DFT results

K2 Ni1 O2, (110)-oriented slab, thickness ≈ 11 Å, Fe substituted for the outermost Ni / DFT-HSE06 / magnetization M: 0.6 μB/atom